Computed values

[LDA] TiO2:Al,H (rutile, 1 Al_Ti + 1 H_i in 8 f.u.), film orientation: (101), in-plane lattice: clamped to IrO2, space group: P1, configuration: lowest in energy found, axes: ideal rutile cell (remark: not checked against measurements; for one orientation of the dopants; the film keeps a shear from its dopants' order; undoped rutile TiO2 comes out much too soft; includes local shifts around the defects): ionic polarization from formal charges = 7.7 μC/cm²
[r2SCAN+rVV10] perovskite cell of 8 BaTiO3 units with co-substitution of 1 Ba by Ca and 1 Ti by Zr, one special quasirandom structure relaxed to zero stress, space group R3m, pseudocubic a ≤ b ≤ c (remark: not checked against measurements; the cell is polar, so this may be a frozen ferroelectric's response; includes local shifts around the defects): ionic polarization from formal charges = 23.8 μC/cm²
[LDA] rutile-type TiO2 with 2 substitutional Y on the Ti sublattice and 1 vacancy on the O sublattice per 8-formula-unit cell, energetically preferred among sampled configurations, (110) thin film coherent with MoO2, C2 structure, axes a ≤ b of the rutile parent cell (remark: not checked against measurements; the rutile cell is partly reconstructed; an anion lies between two sites, so this means little; functionals give different space groups; for one orientation of the dopants; the film keeps a shear from its dopants' order; undoped rutile TiO2 comes out much too soft; includes local shifts around the defects): ionic polarization from formal charges = 10.1 μC/cm²
[LDA] perovskite NaTaO3, (110) film at +2% biaxial strain, space group Pna21, pseudocubic axes a ≤ b (remark: not checked against measurements; functionals disagree on how polar it is; the cell is polar, so this may be a frozen ferroelectric's response; the soft mode is very sensitive to the pseudopotentials): ionic polarization from formal charges = 4.5 μC/cm²